TaO2F [Imma, orthorhombic] by r²SCAN -> electron density of states mass 1.4 m_e, effective density of conduction states at 300 K 4.3e+19 per cm³, distance to the next conduction band 0.08 eV, hole mass 1.5 m_e, hole density of states mass 4.9 m_e, effective density of valence states at 300 K 2.7e+20 per cm³
Na3Ce2VSe6 [C2/m, monoclinic] by r2SCAN+rVV10 -> net magnetic moment 0.33 μB/atom
MgNiCu [Imma] by r²SCAN -> interband ε2 (3 eV) 9.4, interband ε2 (5 eV) 5.4
Mg2Pd2CuZn5 [P4/mbm, tetragonal] by r²SCAN -> formation energy -0.28 eV/atom